Simulation summary

We ran r²SCAN on GaAl4P5 (I-4) and found that its m_h* (harmonic average over directions) is 0.337 m0.

We ran HSE06 on CsLiH2 (R3m) (remark: doubtful) and found that its m_h* (harmonic average over directions) is 0.887 m0.

When AgAlSiSe4 (I-4) is calculated with TASK, the m_h* (harmonic average over directions) is 0.983 m0.

When NaCaLuH6 (P-6) is calculated with AK13, the m_h* (harmonic average over directions) is 2.117 m0.

When Tl2GeSeTe (P21/m) is calculated with GGA-PBEsol, the m_h* (harmonic average over directions) is 0.298 m0, the shear modulus (VRH average) is 10.41 GPa, the VRH-averaged elastic modulus E is 26.61 GPa, the Voigt-Reuss-Hill Poisson ratio ν_VRH is 0.278 and the aggregate compressional wave velocity V_P is 2.074 km s⁻¹.

When CsPdO6I (P312) is calculated with r²SCAN (remark: doubtful), the m_h* (harmonic average over directions) is 4.114 m0.

We ran r2SCAN+D3(BJ)-ATM on BaHfSb2O8 (P-3m1) (remark: doubtful) and found that its m_h* (harmonic average over directions) is 2.703 m0.

We ran GGA-PBEsol on La2Sc3In2N7 (R3m) and found that its m_h* (harmonic average over directions) is 0.730 m0, its shear modulus (VRH average) is 83.51 GPa, its VRH-averaged elastic modulus E is 215.1 GPa, its elastic stiffness c11 is 282.0 GPa and its elastic stiffness c12 is 112.9 GPa.

When Be3Zn5S8 (P3m1) is calculated with GGA-PBEsol, the m_h* (harmonic average over directions) is 0.534 m0, the shear modulus (VRH average) is 40.83 GPa, the VRH-averaged elastic modulus E is 105.4 GPa, the elastic stiffness c11 is 136.6 GPa and the elastic stiffness c12 is 58.47 GPa.

We ran GGA-PBEsol on Cs2PtS2 (Immm) and found that its m_h* (harmonic average over directions) is 0.991 m0, its shear modulus (VRH average) is 17.60 GPa, its VRH-averaged elastic modulus E is 45.52 GPa, its Voigt-Reuss-Hill Poisson ratio ν_VRH is 0.293 and its aggregate compressional wave velocity V_P is 3.104 km s⁻¹.

When Na2TlTaSe4 (I-42m) is calculated with LDA, the m_h* (harmonic average over directions) is 0.594 m0.

When K2CaGeO4 (I-4) is calculated with r²SCAN (remark: doubtful), the m_h* (harmonic average over directions) is 4.679 m0.